Computed values

| Crystal | Symmetry | Theory | Bulk modulus [GPa] |
|---|---|---|---|
| Sc2VMoO6 | R3, No. 146 | r2SCAN+U | 201 |